Calculated properties

- clean Ru(0001) surface, reaction HfCp(NMe2)3 → C11H22HfN3* + H* (by C-H scission; HfCp(NMe2)3 = (cyclopentadienyl)tris(dimethylamido)hafnium) at a full inhibitor layer of N,N-dimethylaniline (bound by PhNMe2 → C8H10N* + ½ H2; 1.9 per nm²), in-plane cell area 1.57 nm², pressure of the gas 10 Pa: transition-state theory on r2SCAN+rVV10 (remark: not checked against measurements; with estimated vibrations) Arrhenius activation energy of the reaction from the adsorbed state at 250 °C 1.24 eV, log10 of the pre-exponential factor for the reaction from the adsorbed state in s⁻¹ at 250 °C 8.4, decadic logarithm of the rate coefficient in s⁻¹ for reaction out of the adsorbed state at 250 °C -3.6, base-10 logarithm of the reactive sticking coefficient, 250 °C -15.4
- SiOCH, modeled as methylated amorphous SiO₂ with 2.8 Si-CH₃ and 1.4 OH per nm², reaction O-H* + Ru(acac)2(CO)2 → O-Ru(acac)(CO)2* + Hacac (Ru(acac)2(CO)2 = bis(acetylacetonato)dicarbonylruthenium) at a full inhibitor layer of (dimethylamino)trimethylsilane (bound by SiMe3(NMe2) + H* → SiC3H9* + C2H7N; 0.7 per nm²), in-plane cell area 1.45 nm², pressure of the gas 10 Pa: transition-state theory on ωB97M-V//r2SCAN+rVV10 (remark: not checked against measurements; from a constrained structure, not a true saddle; one patch of a glass that a learned potential made; the slab may have a lower form; the top may be a constrained point on the way into the layer; with estimated vibrations) Arrhenius activation energy of the reaction from the adsorbed state at 250 °C 2.06 eV, decadic logarithm of the rate coefficient in s⁻¹ for reaction out of the adsorbed state at 250 °C -8.2, log10 of the reverse rate constant in s⁻¹ at 250 °C 4.7, base-10 logarithm of the reactive sticking coefficient, 250 °C -17.9